With r²SCAN+rVV10//rev-vdW-DF2, we obtain for the H-transfer step from adsorbed PH3 to the Rh(211) surface, PH3* → PH2* + H* (remark: not checked against measurements; the slab's lower magnetic state isn't used) a reaction energy with each species adsorbed separately of -1.08 eV.
With rev-vdW-DF2, we obtain for the reaction CH3N(CH)CH2* → CH3NCH* + CH2* on Al/Ir-terminated IrAl(110) (remark: not checked against measurements) a reaction energy with each species adsorbed separately of 0.32 eV.
Calculations on the H-transfer step from adsorbed CH2CH to the Cu(111) surface, CH2CH* → C2H2* + H* with r²SCAN+rVV10//rev-vdW-DF2 (remark: not checked against measurements) yield a reaction energy with each species adsorbed separately of -0.16 eV.
Calculations on the reaction N-H* + ZrCp(NMe2)3 → N-Zr(NMe2)3* + CpH (ZrCp(NMe2)3 = (cyclopentadienyl)tris(dimethylamido)zirconium) on amorphous Si3N4 with 4.3 NH2 and 4.3 NH per nm² (1.16 nm² cell) with optB88-vdW//r²SCAN+rVV10 (remark: not checked against measurements; includes a surface proton's move; its edge-sharing tetrahedra may be unusually reactive; one patch of a glass that a learned potential made; the slab has a lower form) yield an adsorbed-product state energy with respect to the isolated reactants of -0.96 eV, an overall energy change of reaction from isolated reactants to isolated products of -0.33 eV and an energy of desorption of the volatile product of 0.64 eV.
Calculations on the step Al(CH3)2Cl2* + Cu* → Al(CH3)Cl2* + Cu(CH3)* on the Al-terminated (001) facet of the θ phase of CuAl2 with rev-vdW-DF2 (remark: this method puts whole depositions too far uphill; the surface itself rearranges) yield a reaction energy with each species adsorbed separately of -0.03 eV.
Calculations on the reaction Ru(PhEt)(Et-chd·H)* + H2 → RuH(PhEt)(Et-chd·H)* + H* (with that H on an atom that held the fragment) on Cu2O(100) with 5.6 bridging OH per nm² (a model of copper's native oxide), carrying the product of O-H* + Ru(PhEt)(Et-chd) → O-Ru(PhEt)(Et-chd·H)* (lateral cell area: 1.43 nm²) with optB88-vdW//r²SCAN+rVV10 (remark: not checked against measurements; a product has no bond to the surface, and might desorb; other bonds change too) yield an adsorbed-product state energy with respect to the isolated reactants of -0.91 eV.
With HSE06-D3(BJ)//r²SCAN+rVV10 with a ωB97M-V cluster correction, we obtain for the etch step (*Si)SiHCl2 → *SiH + SiCl2(g) (SiCl2 leaving) on (111) surface of silicon with every outermost atom terminated by a single hydrogen atom (periodic slab with a lateral area of 1.15 nm²) (remark: not checked against measurements) a reaction energy (to the adsorbed products, before desorption) of 1.45 eV.
With optB88-vdW//rev-vdW-DF2, we obtain for the reaction H2* + Cl* → HCl* + H* on Co/Si-terminated CoSi(100) (remark: not checked against measurements) a reaction energy with each species adsorbed separately of 1.14 eV.